Computed values

crystal & symmetry & case & theory & remark & result \\
\hline
β-N$_{4}$Si$_{3}$ & - & N interstitial, charge +2, spin 1/2, about Cs symmetry, nucleus: N with 3 Si at 1.68 to 1.76 Å, 3.35 Å from the atom with the most spin, mean of 2 alike & r²SCAN on HSE06 geometries & - & ¹⁴N quadrupole coupling constant e²qQ/h -1.92 MHz; spin density integrated over the atom's Voronoi cell 0.026 electrons \\
Al$_{3}$N$_{4}$Y & Cm & Cu dopant on an Al site, ordered-alloy cell, site 2a, N coordination number 4, mean interatomic distance to these N atoms 1.96 Å & DD-RSH-CAM & - & shortest Cu–N bond length, q = -2 2.03 Å; Cu displacement from the ideal lattice site, charge state -2 0.48 Å \\
rearranged bare (010) surface of β-Ga$_{2}$O$_{3}$ after fluorine replaces 2.9 oxygen atoms per square nanometer in a ratio of 2 F to one O & - & 1.37 nm² slab cell & RPBE//r²SCAN+rVV10 & a rebuilt layer, which a real surface needn't reach & modification-induced vacuum level shift, measured against the potential deep inside the slab -0.86 eV \\
monoclinic HfO$_{2}$ & - & N dopant on an O site, at the O site with 3 Hf neighbors (average distance 2.08 Å), spin moment 1 μB in the +2 charge state and 0 μB in the +1 charge state, with the +2 charge state in a metastable structure & r2SCAN meta-GGA & one charge is never the lowest (negative U); such energies were too low in their lab check & vertical photoluminescence energy for electron capture at charge +2 2.46 eV \\
a free-standing (100) film of 6 cation layers cut from antipolar orthorhombic (Pbca) ZrO2 & - & indexed on a 10.1 × 5.3 × 5.1 Å cell, with 3 H2O taken up on each face per 27 Å² cell & PBEsol on r²SCAN+rVV10 geometries & not checked against measurements; some molecules are loosely bound and turn easily; sensitive to the arrangement of H & magnitude of the vacuum-level step across the film 0.01 eV \\
the gas-phase addition VOCl3 + H2 → VH(OH)Cl3 & - & - & transition-state theory with Eckart tunneling on ωB97M-V//ωB97X-D3(BJ) & not checked against measurements; may be far slower at low pressure & log10 of the reaction efficiency k/k$_{coll}$ at 100 °C in the high-pressure limit -30.0; log10 of the reaction efficiency k/k$_{coll}$ at 200 °C in the high-pressure limit -24.6; log10 of the reaction efficiency k/k$_{coll}$ at 300 °C in the high-pressure limit -21.0; log10 of the reaction efficiency k/k$_{coll}$ at 400 °C in the high-pressure limit -18.4 \\
dissociative ionization of gas-phase GeHF$_{2}$Cl by electron impact to give GeF$_{2}$Cl⁺ + H + 2e⁻ & - & - & ωB97M-V//ωB97X-D3(BJ) & not checked against measurements & reaction threshold energy from thermochemistry at 0 K 12.87 eV \\
N(CH$_{3}$)$_{2}$* → CH$_{3}$NCH$_{2}$* + H* on Ru(0001) & - & - & harmonic transition-state theory on optB88-vdW//rev-vdW-DF2 & the same calculation in rev-vdW-DF2 missed its lab check on barriers & log10 k$_{fwd}$ (s⁻¹) at 200 °C 8.9; log10 k$_{fwd}$ (s⁻¹) at 300 °C 9.6; log10 k$_{fwd}$ (s⁻¹) at 400 °C 10.1; log10 of the reverse rate constant in s⁻¹ at 300 °C, per site at unit coverages 6.3 \\
bare Si(001) slab with the (2×1) reconstruction & - & band of the wag of BH2 bonded to two Ge (one mode per cell) at the reacting site after the step BH3(g) → BH2* + H* (at the two atoms of one dimer (bare Ge and bare Ge)), 2.4 nm² per periodic cell & rev-vdW-DF2 & not checked against measurements; the product may have lower forms & out-of-plane IR intensity per cell 1.6 km/mol \\
bare W(110) & - & reaction [CH3S]* + HfCl4 → Cl* + [CH3S]HfCl3 at a full inhibitor layer of methanethiol (bound by MeSH → CH3S* + ½ H2; 8.1 per nm²), less one molecule per cell,, 1.48 nm² cell & r²SCAN+rVV10 & not checked against measurements; the reference layer relaxed to a lower form & reaction energy including product desorption, relative to the separated reactants 1.02 eV \\
gas-phase reaction AlMeCl2 + H2O → AlCl2(OH) + CH4 & - & - & CCSD(T)//PBE0-D3(BJ) & not checked against measurements & molar enthalpy of reaction, Δ_rH_m, at 298 K -126.0 kJ/mol \\
gas-phase reaction V(NtBu)H3 → V(NtBu)H2 + H & - & - & PBE0-D3(BJ) & - & V-H bond length to the leaving ligand in the reactant 1.640 Å; overall Wiberg-Mayer bond order between the leaving ligand and the rest of the complex 0.86; compliance-based force constant of the bond that breaks 187 N/m; q$_{Bader}$(LG), reactant (LG = leaving group) -0.42 e; bond snapping energy (electronic, unrelaxed fragments) 233 kJ/mol \\
rutile TiO$_{2}$ with 2 Al_Ti and 1 V_O per 16-f.u. cell & - & lowest-energy config. found, (101) film, ε$_{biaxial}$ = -1%, SG P1, ideal rutile a, b, c axes & DFT-LDA & not checked against measurements; the rutile cell can't hold a distortion that may lower it; for one orientation of the dopants; undoped rutile TiO2 comes out much too soft; includes local shifts around the defects & average a-axis polar displacement of titanium atoms 0.033 Å; mean Ti polar displacement ⟨u$_{b}$⟩ 0.033 Å; mean polar off-centring of titanium along the c axis 0.000 Å \\
bare NiAl(110) & - & surface Ni atom (bonded to 6 Al and 4 Ni, and to Cl and Ga of the adsorbate; 0.1 Å below the adsorbate-free surface's top heavy atom) beside reacted GaCl3 (split into Cl2Ga (on Al and Ni) and Cl (on Al and Ni)), coverage 1.08 per nm² & r²SCAN ΔSCF on r²SCAN+rVV10 geometries & its lab check passed, but had no case like this; other products may be lower & Ni 2p3/2 XPS peak position on a Fermi-referenced binding-energy scale calibrated with one measured line 852.54 eV; nickel 2p3/2 core-electron binding energy shift (ΔCEBE) from the same level in the substrate -0.33 eV; initial-state part of BE(Ni 2p3/2) − BE(substrate Ni 2p3/2) -0.38 eV; final-state contribution to the Ni 2p3/2 core-level shift relative to the substrate peak 0.05 eV \\
dissociative electron capture by gaseous SiCl(OH)$_{3}$ to form the SiCl(OH)$_{2}$⁻ anion and neutral OH & - & - & PBE0-D3(BJ)//ωB97X-D3(BJ) & not checked against measurements & reaction threshold energy from thermochemistry at 0 K 3.62 eV \\
the reaction cyclo[CCH(O)CHCHCHCH2]* → cyclo[CCH(O)CHCHCHCH]* + H* on Rh(211) & - & - & rev-vdW-DF2 & this method missed its lab check & E$_{TS}$ − E$_{IS}$, with the adsorbed reactant as initial state 0.76 eV \\
hydrogen at an interstitial site near the junction of monoclinic-phase HfO$_{2}$(001) and amorphous SiO$_{2}$ & - & within amorphous SiO$_{2}$, 1.6 Å off interface 1, attached to 1 O in charge state q = +1, to 1 Si in charge state q = -1 & r2SCAN meta-GGA & one site in one model; one charge is only metastable; includes a wider rearrangement of the stack; the H stays a proton, with its electrons on the stack's own atoms; the same calculation in HSE06 missed its lab check & height of the +1/0 charge-state transition level above the valence band maximum of monoclinic HfO$_{2}$ 4.59 eV \\
ZrO$_{2}$:(Sc,F) in the polar Pca2₁ phase, 12.5% cation-site Sc and 6.25% anion-site F & - & all stresses relaxed to zero, one SQS model Zr$_{28}$Sc$_{4}$O$_{60}$F$_{4}$, homogeneous (not domain-wall) switching with polar and spacer layers swapped & r²SCAN+rVV10 & not checked against measurements & polarization switching barrier 77.6 meV per formula unit; energy of the polarization-reversed state with respect to the starting state, for a fixed dopant arrangement 57.7 meV per formula unit; spontaneous polarisation along c, taken as half the switched charge 49.9 μC/cm² \\
Y in place of Hf paired with a vacancy of O at the 180° domain wall on (110) in polar orthorhombic (Pca21) HfO2 & - & with the tetragonal pattern reversed and the polar layers in register, charge +1, defect at (0, 0, 0) and (0.25, -0.25, 0.25) of the non-polar parent's cell, 3-fold O site, one defect per 73 Å² of wall & r²SCAN on r²SCAN+rVV10 geometries & not checked against measurements; uncorrected for its images' field, which can attract the wall & defect–domain-wall binding energy (positive = attractive) 1.110 eV; magnitude of ΔE between the domains on either side of the wall 0.001 eV \\
gaseous TiHF2 & - & name: difluorohydridotitanium & ωB97X-D3(BJ) & - & vibrational zero-point energy 0.253 eV \\
lone Rh adatom at a square-microfaceted A step on Cu(111) & - & - & transition-state theory on PBEsol with r²SCAN+rVV10's prefactor & the same calculation in r2SCAN+rVV10 missed its lab check on barriers; the adatom is metastable, as it's lower once it enters or rearranges the surface & single-path hop rate of a step-attached adatom along the step foot at 25 °C 7500 s⁻¹; single-path hop rate of a step-attached adatom along the step foot at 100 °C 410000 s⁻¹; single-path hop rate of a step-attached adatom along the step foot at 250 °C 4e+07 s⁻¹; single-path hop rate of a step-attached adatom along the step foot at 400 °C 5.1e+08 s⁻¹ \\
amorphous multicomponent oxide with In, Ga and Zn cations in a mole ratio of 5:1:3 & - & In atom (neighbours O at 2.09, 2.09, 2.10 and 2.14 Å; nearest metal In at 3.01 Å; 2.12 Å from the defect) at an O vacancy (charge +1; the missing O was bonded to 4 In; nearest metals In at 1.9 Å, In at 2.1 Å, In at 2.1 Å, In at 2.5 Å and Zn at 3.2 Å) & HSE06 on r²SCAN geometries & a learned potential made the glass; the structure isn't a minimum in HSE06; it may ionize in a larger cell; this form is never the stable one in HSE06 & integrated s spin density within the atom's PAW sphere 0.024 electrons; n$_{p}$↑ − n$_{p}$↓ within the atomic PAW sphere 0.025 electrons; d component of the site-projected spin magnetisation (PAW sphere) 0.010 electrons \\
CrO$_{3}$F$_{2}$²⁻ ion in water solution & - & singlet, trigonal-bipyramidal structure & B3LYP-D4/C-PCM with no outer waters & - & zero-point energy 33.3 kJ/mol; coordination number of chromium 5 \\
N on O's site in amorphous In-Ga-Zn oxide (In:Ga:Zn = 2:3:1) & - & at an O site originally bonded to Ga at 1.83 Å, Ga at 1.87 Å, In at 2.16 Å, Fermi level at the conduction band minimum, against ½N2 and ½O2 & HSE06 hybrid DFT & a learned potential made the glass; not checked against measurements, and a related check on crystals missed; a single hole may be bound too weakly; one site in one model & ΔE$_{f}$ (charge 0) 4.90 eV \\
2H-MoS2 & P63/mmc & interstitial Cl & r²SCAN+rVV10 & - & Bader charge of the Cl atom in charge state +1 -0.18 e; Bader charge of the Cl atom in charge state -1 -0.45 e \\
2H-WSe$_{2}$ (P63/mmc) containing 2.0×10²¹ cm⁻³ substitutional P_Se defects (6.25% of Se sites) & - & charge-neutral periodic doped supercell of the layered bulk, at the pristine r2SCAN+rVV10 lattice parameters & r²SCAN on r²SCAN+rVV10 geometries & the same calculation in HSE06 missed its lab check & rigid-band optical mass change on switching on spin-orbit coupling (undoped host at the same hole concentration) 9 % \\
amorphous InGaZnO4 with 6.9 OH per nm² & - & surface Ga atom (bonded to 3 O, and to Cl of the adsorbate; 1.1 Å below the adsorbate-free surface's top heavy atom) beside reacted SiH2Cl2 (split into ClH2Si (on O) and Cl (on Ga)), coverage 0.86 per nm² & r²SCAN on r²SCAN+rVV10 geometries & one small patch, and a learned potential made the glass; the surface is metastable, as it has a lower form; other products may be lower & Bader atomic charge q(Ga) in the electronic ground state 1.83 e; final-state Bader charge of Ga, including the core-hole charge 2.20 e \\
gas-phase dissociative electron attachment e⁻ + Mg(tBu)Cl → MgCl⁻ + tBu & - & - & ωB97M-V//ωB97X-D3(BJ) & not checked against measurements & reaction threshold energy from thermochemistry at 0 K 0.48 eV \\
gaseous SnH3(hmds) & - & hmds: bis(trimethylsilyl)amido & PBE0-D3(BJ) & - & Sn-H bond length (central atom to ligand) 1.708 Å; Sn-N bond length (central atom to ligand) 2.044 Å; IAO partial charge of the central Sn atom 0.83 e; central-atom Sn charge from Bader charge analysis 1.61 e \\
amorphous-phase Ta$_{3}$N$_{5}$ & - & reaction Ta-N + HF → Ta-F + H-N of one molecule with one Ta-N bond, at one 1.91 Å bond picked for a low product, with the attacked Ta bonded to 4 N, and the leaving N to 3 Ta at angles of 109° and 133° to the bond, before the molecule comes & r²SCAN+rVV10 & a learned potential made the glass & Bader charge on the attacked Ta atom 2.43 e; AIM charge on the departing nitrogen atom -1.47 e \\
antipolar o-Hf$_{0.25}$Zr$_{0.75}$O$_{2}$ (Pbca) with uncompensated V_O on 3.12% of O sites & - & no applied stress, one SQS realization with cell contents Zr$_{24}$Hf$_{8}$O$_{62}$ & r²SCAN+rVV10 & - & effective coordination number around Hf 6.9; d$_{mean}$(Hf), bond length 2.135 Å; effective coordination number around Zr 6.5; d$_{mean}$(Zr), bond length 2.144 Å; effective coordination number around O 3.4; d$_{mean}$(O), bond length 2.140 Å \\
RhSi & Pnma & interstitial H diffusion, highest TS for [010] diffusion, H coordination: 1 Rh + 2 Si & r2SCAN meta-GGA & - & shortest hydrogen-rhodium distance 1.63 Å; shortest hydrogen-silicon distance 1.95 Å; d(H–nearest ideal Rh site) 1.63 Å; site-to-site distance d for the H jump 1.45 Å \\